Calculated properties

| formula | symmetry | case | functional | remark | result | lab value |
|---|---|---|---|---|---|---|
| YScAs | P4/nmm | (100) surface, 4.1 Å film | DFT-HSE06 | - | theoretical band-gap energy 0.0 eV | - |
| PuRh3 | R-3m | - | DFT-HSE06 | - | theoretical band-gap energy 0.0 eV | PuRh3 (AuCu3 type, Pm-3m): band gap 0 eV (metallic, no gap) |
| orthorhombic MoInO4 (molybdenum indium oxide) | Cmmm | - | PET-OMat-S (machine-learned potential) | without LO-TO splitting | highest-frequency Γ mode without LO–TO splitting 736 1/cm | - |
| rhombohedral In2Ga2N3As | R3m | In-site Pb (4-fold site), 1 of 8 replaced | DFT-HSE06 | - | D(E) averaged from about 0.4 eV below to about 0.4 eV above E_F 0.101 states/eV per atom | - |
| rhombohedral TeSe2 | R-3m | freestanding sheet, layer count 3 | TPSS | - | theoretical minimum direct energy gap 0.629 eV | - |
| 2H-vanadium(IV) selenide | - | freestanding sheet, layer count 2 | LDA (VWN) | - | D(E) averaged from about 0.2 eV below to about 0.2 eV above E_F 0.427 states/eV per atom; spin polarization ratio near the Fermi energy -29.28 %; max. atomic spin moment m_s 0.853 μB | - |
| trigonal ordered Si0.5Ge0.3125Sn0.1875 | P3m1 | neutral Si on the Ge site (site 5 of 5), simulation box of 64 atoms | vdW-DF-C09 | - | theoretical E_LUMO − E_HOMO 0.000 eV | - |
| trigonal K2CuIrH6 (potassium copper iridium hydride) | P-3m1 | - | DFT (LDA) | - | theoretical max. energy gap near E_F 1.690 eV; theoretical E_LUMO − E_HOMO 1.690 eV | - |